DFT results

Formula; Case; Method; Remark; Result
Mg_Si at the (110) twin boundary of MnP-type NiSi; one solute atom per 0.68 nm²; RPBE; "not checked against measurements; the fracture surfaces are metastable"; Rice-Wang strengthening energy per solute atom (positive = strengthening, negative = embrittling), solute left at its as-cleaved site -0.27 eV
C segregated to the coincidence interface between Ru(0001) and Ta-terminated TaN(0001) in the WC structure; one solute atom per 1.01 nm², matched at 16:13 surface cells, rotated by 13.9°, TaN strained by 2.2% and 2.2%; r2SCAN; "this method missed its lab check; an idealized interface, with no sites tried inside the TaN; the host has moments that may be an artifact; the conductor would break within itself first"; "Δ(2γ_int) per solute atom in the Rice-Wang model, solute on the Ru fracture surface (negative = embrittling) 0.59 eV; change in ideal work of separation per area, solute remaining on the Ru surface 0.09 J m⁻²"
Mg at the Σ5 (210)[001] symmetric tilt grain boundary in bcc Mo; one solute atom per 0.89 nm²; RPBE; only its sign in r2SCAN was checked against measurements; Rice-Wang change in work of separation per solute atom, solute at its most stable site on either fracture surface (negative if embrittling) -1.51 eV
Sc-doped Σ7 (21-30)[0001] symmetric tilt grain boundary of hcp Ru; one solute atom per 0.61 nm²; PBEsol; "only its sign in r2SCAN was checked against measurements; the host has moments that may be an artifact"; Rice-Wang strengthening energy per solute atom (positive = strengthening, negative = embrittling), solute left at its as-cleaved site -0.05 eV